HSE06 hybrid DFT run on Fe5Cu2Ag2NaSe10 (#16) finished: calculated minimum direct band gap = 1.74 eV, calculated energy gap including spin-orbit interaction = 1.63 eV
HSE06 hybrid DFT run on VTaLaBaO6 (#1) finished: calculated minimum direct band gap = 2.27 eV
HSE06 hybrid DFT run on Be8MgC3N2 (#164) finished: calculated minimum direct band gap = 4.42 eV
r2SCAN meta-GGA run on Y4CaON4 (#87) finished: calculated minimum direct band gap = 1.38 eV
HSE06 hybrid DFT run on Be4SiN4 (#10) finished: calculated minimum direct band gap = 5.78 eV
r2SCAN+U run on MnInF3 (P213) finished: calculated minimum direct band gap = 3.35 eV
r2SCAN meta-GGA run on CoSrSb2S5 (#14) finished: calculated minimum direct band gap = 1.29 eV
HSE06 hybrid DFT run on VCr4CuS8 (#51) finished: calculated minimum direct band gap = 0.66 eV
r2SCAN+rVV10 run on PtN2O7 (P-1) finished: calculated minimum direct band gap = 1.88 eV
r2SCAN+U run on α-MnMoO4-type VCrO4 finished: calculated minimum direct band gap = 2.44 eV
r2SCAN meta-GGA run on Ga2RuO5 (Pc) finished: calculated minimum direct band gap = 0.15 eV
HSE06 hybrid DFT run on CaLi3TeI3 (#6) finished: calculated minimum direct band gap = 4.26 eV, calculated energy gap including spin-orbit interaction = 4.02 eV